DFT results

Task: estimate the ωB97M-V/SMD//B3LYP-D4 result for the aqueous reaction between the OH⁻ anion and Si(OH)2F-H that breaks the Si–H bond (plus 3 explicit H2O, etchant conc. 1 M, proceeding associatively) (remark: this method missed its lab check; in ωB97M-V/SMD it lies below a neighboring minimum, so is no barrier from that side).
Answer: Gibbs energy of the third transition state relative to the separated reactants (H transfer, 25 °C) -1.3 kJ/mol

Q: What does r2SCAN give for an O atom (bonded to 1 In, 1 Ga and 2 Zn; to 1 In and 3 Zn without the defect; 3.56 Å from the defect) at interstitial H (charge -1; as a hydroxyl; nearest metals Zn at 2.4 Å, Zn at 2.6 Å, In at 2.8 Å, Zn at 3.2 Å and In at 3.3 Å) in InGaZnO4 in a low-density amorphous state at 5.53 g/cm³ (remark: such values missed their lab check; a learned potential made the glass; metals trap two of the electrons, and in HSE06 such forms are almost never as stable as charge +1; the sign means little, as η is near 1)?
A: The quadrupole coupling C_Q of ¹⁷O is -3.31 MHz and the field-gradient asymmetry η is 0.99.

Task: estimate the r²SCAN+rVV10 result for single W adatom on a free-standing pristine 1H-WS2 monolayer (remark: this method missed its lab check).
Answer: energy relative to the free atom (at the transition state for passing through) 0.85 eV and energy relative to bulk W (at the transition state for passing through) 9.21 eV

Task: estimate the HSE06 result for free-standing 1T-PtSe2 ML with O2 in place of one Se atom (remark: depends on the cell's size; a hybrid suits the metal reservoir poorly; a lower bound, as the guest's own compounds aren't counted; not checked against measurements).
Answer: formation energy when neutral (Pt-rich, with O from O2 gas) -0.39 eV and formation energy when neutral (Se-rich, with O from O2 gas) 0.38 eV

Q: What does r2SCAN give for a Ge interstitial in beta-Ga2O3 (No. 12) (in the lowest-energy configuration along its migration path) (remark: a rival form or path lies close; not checked against measurements)?
A: The lowest principal value of the elastic dipole (positive if it expands the crystal) (charge +2, Fermi level at the valence band top) is 20.0 eV, the middle principal value of the elastic dipole (positive if it expands the crystal) (charge +2, Fermi level at the valence band top) is 20.7 eV and the highest principal value of the elastic dipole (positive if it expands the crystal) (charge +2, Fermi level at the valence band top) is 23.5 eV.

Task: estimate the r²SCAN+rVV10 result for Mg3/Cu(111) (lowest-energy non-flat-lying structure) (remark: the program warned about an electronic state).
Answer: shortest Mg-Mg distance within the cluster 2.99 Å, shortest distance to a surface Cu atom 2.58 Å, net Bader charge on the cluster 1.14 e, net Hirshfeld spin moment on the cluster 0.1 μB and adhesion energy against the free cluster frozen in this shape (positive if bound) 2.72 eV

Q: What does PBEsol on r²SCAN+rVV10 geometries give for rutile TiO2 with 1 Hf for Ti in 8 formula units ((110) film clamped to the lattice of RuO2, space group Cm, the ideal rutile cell's axes a ≤ b) (remark: not checked against measurements; for one orientation of the dopants; its symmetry isn't settled)?
A: The mean Born effective charge of O along a is -3.15 e, the mean Born effective charge of O along b is -3.15 e and the mean Born effective charge of O along c is -3.61 e.

Q: What does r2SCAN give for the coincidence interface of C54 TiSi2(001) with Ti-terminated TiN(111) (matched at 7:19 surface cells, rotated by 4.2°, TiN strained by -3.1% and -3.6%, with a the shortest axis and c the longest) (remark: not checked against measurements; an idealized interface; the partner is strained, as a thick film wouldn't be; the interface was relaxed in a higher electronic state)?
A: The work of cleaving inside the TiSi2, leaving its interfacial layer attached is 2.94 J/m².

Task: estimate the r²SCAN+rVV10 result for HfCp(NMe2)3 adsorbed on a free monolayer of MoS2 (molecularly adsorbed at 0.72 per nm²).
Answer: shortest nonbonded distance from adsorbate H to surface S 2.79 Å, largest change in Hf-C bond length on adsorption -0.053 Å and largest change in Hf-N bond length on adsorption 0.022 Å

Q: What does transition-state theory with Eckart tunneling on PBE0-D3(BJ)//ωB97X-D3(BJ) give for the gas-phase reaction NH3 + cyclo[NHSiH2NHSiH2] → NH2SiH2NHSiH2NH2 (second reactant: a molecular model of a silazane ring of two Si; surface modeled: silicon nitride) (remark: not checked against measurements; a structure keeps a stray imaginary mode)?
A: The log10 of the rate constant in cm³ molecule⁻¹ s⁻¹ (100 °C, high-pressure limit) is -20.6, the log10 of the rate constant in cm³ molecule⁻¹ s⁻¹ (200 °C, high-pressure limit) is -19.1, the log10 of the rate constant in cm³ molecule⁻¹ s⁻¹ (300 °C, high-pressure limit) is -18.1 and the log10 of the rate constant in cm³ molecule⁻¹ s⁻¹ (400 °C, high-pressure limit) is -17.4.

Q: What does rev-vdW-DF2 give for the reaction Mo(N(CH3)2)* + H* → Mo* + HN(CH3)2* on Si-terminated tetragonal MoSi2(112) (remark: this method puts whole depositions too far uphill)?
A: The reaction energy (each species adsorbed separately) is 0.68 eV.

Q: What does r²SCAN+rVV10 give for Ag adatom on a free-standing 1H-MoS2 monolayer with two neighbouring V_S2 column vacancies, top and bottom S missing in each (remark: this method missed its lab check; a lower state that displaces an atom of the sheet isn't counted)?
A: The binding energy (at its deepest site, against the free atom, positive if bound) is 2.89 eV, the energy relative to bulk Ag (at its deepest site) is 0.27 eV and the energy relative to an adatom on the pristine sheet (at its deepest site) is -2.02 eV.

Q: What does r²SCAN+rVV10 give for tetragonal (P42/nmc) ZrO2 with Ge on 6.25% of the cation sites (clamped to the polar phase's (001) plane at -2% biaxial strain, in its own lowest orientation, one quasi-random Zr30Ge2O64 cell)?
A: The mean Bader charge of Ge is 2.49 e, the mean Bader charge of Zr is 2.70 e and the mean Bader charge of O is -1.34 e.

Q: What does rev-vdW-DF2 give for a single As-for-Al substitution in the surface plane of RhAl(110) with mixed Al/Rh termination?
A: The height of As above the clean surface's top atoms is 0.29 Å, the displacement of As from the lattice site is 0.29 Å, the distance from As to the nearest Rh is 2.58 Å, the distance from As to the nearest Al is 3.02 Å, the Bader charge of As is -0.05 e and the largest displacement of a host atom is 0.07 Å.

Task: estimate the HSE06 result for missing O atom near the interface of amorphous SiO2 with amorphous InGaZnO4, atomistic model 2 (5.7 Å deep in the a-SiO2 layer measured from interface 1, bonded to 2 Si) (remark: one site in one model; this method missed its lab check).
Answer: isotropic Si-29 hyperfine coupling of the atom with the most spin (charge state +1) -251.0 MHz

Task: estimate the ωB97M-V//r²SCAN+rVV10 result for the reaction N-H* + BuCCH → N-(BuCCH·H)* (BuCCH = 1-hexyne) on a-Si3N4 with 4.3 NH2/nm² and 4.3 NH/nm² (1.16 nm² periodic slab model) (remark: not checked against measurements; its edge-sharing tetrahedra may be unusually reactive; one patch of a glass that a learned potential made; the slab has a lower form).
Answer: reaction energy (from the separated reactants to the adsorbed products) -1.80 eV

Q: What does HSE06 on r²SCAN geometries give for an O atom (of a hydroxyl; neighbours In at 2.22 Å (which has 4 O), In at 2.28 Å (5 O), In at 2.47 Å (6 O); H at 0.980 Å; 0.98 Å from the defect) at an O vacancy holding two H (charge +2; as one H on metal and a hydroxyl; the missing O was bonded to 4 In; nearest metals In at 2.0 Å, In at 2.1 Å, In at 2.7 Å, In at 2.8 Å and In at 3.8 Å) in amorphous form of In2O3 (remark: such values missed their lab check; a learned potential made the glass)?
A: The quadrupole coupling C_Q of ¹⁷O is -5.06 MHz and the field-gradient asymmetry η is 0.83.

Q: What does ωB97X-D3(BJ) give for gaseous TaEtCl (name: chloro(ethyl)tantalum) (remark: a ground state's spin is unsure)?
A: The Hirshfeld charge on the Ta atom is 0.26 e, the Hirshfeld charge on the ethyl ligand is -0.06 e, the Hirshfeld charge on the Cl atom is -0.20 e, the Hirshfeld spin population on the Ta atom is 0.97, the Hirshfeld spin population on the ethyl ligand is 0.02 and the Hirshfeld spin population on the Cl atom is 0.01.

Task: estimate the DD-PBE0 result for one added water molecule (whole or as two hydroxyls) in amorphous In-Zn oxide (In:Zn = 2:1) (at a site beside a void where it rests at charge 0 as two hydroxyls, with O bonded to Zn at 2.05 Å, In at 2.16 Å, In at 2.22 Å, and O bonded to Zn at 1.93 Å, In at 2.12 Å) (remark: a learned potential made the glass; not checked against measurements, and a related check on crystals missed; one site in one model).
Answer: energy as two hydroxyls less that as the whole molecule -0.22 eV

Q: What does PBE0-D3(BJ)//ωB97X-D3(BJ) give for gaseous SnMe3F (name: fluorotrimethyltin) (remark: not checked against measurements)?
A: The vertical ionization energy is 9.94 eV and the adiabatic ionization energy is 9.09 eV.

Task: estimate the transition-state theory on ωB97M-V//PBE0-D3(BJ) result for the gas-phase reaction InH2(OiPr) → InH2(OH) + propene (remark: not checked against measurements).
Answer: log10 of the high-pressure rate constant in s⁻¹ (200 °C) -14.4, log10 of the high-pressure rate constant in s⁻¹ (300 °C) -9.5 and log10 of the high-pressure rate constant in s⁻¹ (400 °C) -6.0

Task: estimate the r2SCAN result for a Ni-on-Zn substitution in ZnSe (spin state with total moment 2 μB for defect charge 0 and 1 μB for defect charge -1) (remark: such barriers missed their lab check, and real ones can be far lower).
Answer: classical capture barrier from the configuration-coordinate curves (electron capture at charge 0) 0.04 eV, Marcus capture barrier (electron capture at charge 0) 0.04 eV and Marcus capture barrier (hole capture at charge -1) 2.25 eV

Task: estimate the scalar-relativistic CCSD(T) result for a single gas-phase pair of neutral Ne and Ir atoms (zero of energy at infinitely separated atoms, lowest electronic state obtained) (remark: not checked against measurements; lacks spin-orbit coupling, which matters here).
Answer: interaction energy (1.1 Å apart) 52.79 eV, interaction energy (1.2 Å apart) 33.01 eV, interaction energy (1.3 Å apart) 20.67 eV, interaction energy (1.4 Å apart) 13.10 eV, interaction energy (1.5 Å apart) 8.304 eV and interaction energy (1.6 Å apart) 5.338 eV

Task: estimate the CCSD(T)//ωB97X-D3(BJ) result for the gas-phase dissociation HfMeCl → HfMe + Cl (remark: not checked against measurements; spin-contaminated).
Answer: bond dissociation energy at 0 K 5.13 eV

Q: What does harmonic transition-state theory on r²SCAN+rVV10//rev-vdW-DF2 give for Rh(CH2CHCH2)3* → Rh(CH2CHCH2)2(CH2CHCH)* + H* on Rh(111) precovered with 12.7 H/nm² (periodic surface cell of 1.57 square nanometres) (remark: the same calculation in rev-vdW-DF2 missed its lab check on clean surfaces' barriers; the slab's lower magnetic state isn't used; may be too fast, as any rise to the separated fragments isn't counted)?
A: The log10 of the forward rate constant in s⁻¹ (200 °C) is 7.3, the log10 of the forward rate constant in s⁻¹ (300 °C) is 8.2 and the log10 of the forward rate constant in s⁻¹ (400 °C) is 8.9.

Task: estimate the ωB97M-V/SMD//B3LYP-D4 result for the intermediate in the aqueous cleavage of the Si-O bond of Si(C2H5)(OH)2-OSiH3 (a cluster model of a low-k film or a silane's monolayer) by HF2⁻ (3 further explicit waters, etchant at 1 mol/L, associative path; at this point: adduct).
Answer: Si-O Wiberg bond order (bond to the leaving group) 0.57, intrinsic atomic orbital charge on the central Si 1.79 e, intrinsic atomic orbital charge on the leaving O -1.04 e and Si-F Wiberg bond order (new bond) 0.40

Q: What does RPBE give for Si at the Σ7 (0001) twist grain boundary in hcp Ru (0.75 solute atoms per nm²) (remark: the same calculation in r2SCAN missed its lab check)?
A: The segregation energy from its most stable site in bulk Ru (negative if bound) (most stable site) is -0.60 eV.

Task: estimate the rev-vdW-DF2 result for the reaction SiHOC(CH3)(CHC(CH3)(O))* → acac* + SiH* on Si-terminated PtSi(011) (axes b < a < c) (acac: acetylacetonate) (remark: a much lower path may exist).
Answer: O-Si distance in the transition state (breaking bond) 2.40 Å, magnitude of the transition state's imaginary frequency (rigid slab) 78 cm-1, net Bader charge on the adsorbate in the transition state -0.37 e and zero-point correction to the forward barrier -0.10 eV

Task: estimate the ωB97M-V//ωB97X-D3(BJ) result for gaseous InI3 (name: indium triiodide).
Answer: I 5p share of the orbital emptied by vertical ionization 99 % and root-mean-square radius of the orbital emptied by vertical ionization 2.0 Å

Q: What does r²SCAN on r²SCAN+rVV10 geometries give for the reaction Si-CH3 + H2O → Si-OH + CH4 of one molecule with one Si-CH3 bond in hydrogenated amorphous SiCN with 39 atomic percent hydrogen (simulated as Si36N22C28H54) (for one 1.86 Å Si–C bond selected for low transition-state energy, attacked Si coordinated by 3 N and 1 C, leaving C by 3 H and 1 Si, at 109°, 112° and 113° to the breaking bond) (remark: the same calculation in r2SCAN+rVV10 missed its lab check on reaction energies; the glass is a bond-switching model)?
A: The reaction energy (from the free gas and the empty glass, with the by-product removed to the gas, negative if favourable) is -1.27 eV.

Q: What does transition-state theory on ωB97M-V//r²SCAN+rVV10 give for HfI4 adsorbed on a full inhibitor layer of acetylacetone (enol) (bound by Hacac + OH* → C5H7O2* + H2O; 3.3 per nm²), less one molecule per cell, on amorphous HfO2 with 6.7 OH/nm² (1.19 nm² periodic slab model) (remark: not checked against measurements; one patch of a glass that a learned potential made; with estimated vibrations)?
A: The Arrhenius activation energy of molecular desorption (250 °C) is 1.89 eV, the log10 of the rate constant of molecular desorption in s⁻¹ (150 °C) is -4.0, the log10 of the rate constant of molecular desorption in s⁻¹ (250 °C) is 0.3 and the log10 of the rate constant of molecular desorption in s⁻¹ (350 °C) is 3.2.

Q: What does ωB97M-V//ωB97X-D3(BJ) give for gaseous AlMe2(NMe2) (name: (dimethylamido)dimethylaluminium) (remark: not checked against measurements)?
A: The adiabatic ionization energy is 7.70 eV.